First-principles data

Cl diffusion along the Σ13 (320)[001] symmetric tilt grain boundary in fcc Cu by r2SCAN (remark: this method missed its lab check; may depend on the cell's width) -> activation energy in the easiest direction minus the bulk value -0.31 eV, difference between grain-boundary and bulk activation energies plus segregation energy (lowest-barrier direction) -1.59 eV